First-principles data

r2SCAN+rVV10 gives an isolated slab with 6 metal-atom layers built from bulk ferroelectric Pca21 ZrO<sub>2</sub> in the (001) orientation (polar along c, 1×2 in-plane supercell, 2 ion pairs adsorbed (OH⁻ on the positive side, H⁺ on the negative side), 2 substitutional neodymium on zirconium sites and 1 oxygen vacancy per 53 Å² supercell, dopants in the cation plane nearest the negative polar surface) (remark: this method missed its lab check; includes a rearrangement of a face with the dopants in the middle) a segregation energy relative to the film midplane, with E<sub>seg</sub> < 0 meaning segregation is favourable of -0.546 eV per Nd.